Compound  Space group  Case  Theory  Result  expt.
TlSe-type In0.5Ga0.5Te  I4/mcm  -  HSE06  computed maximum bandgap in the neighbourhood of the Fermi energy 0.200 eV; computed highest occupied to lowest unoccupied eigenvalue gap 0.200 eV  -
tungsten oxide WO3  Pm-3m  Pt_{W} defect, 11.1% Pt doping  HSE06  computed maximum bandgap in the neighbourhood of the Fermi energy 2.361 eV; computed highest occupied to lowest unoccupied eigenvalue gap 0.000 eV; net magnetic moment of the simulation cell (spin only) 2 μ_B; largest local magnetic moment (spin contribution) 0.161 μ_B  undoped WO3 (P21/c): band gap = 2.7 eV (indirect)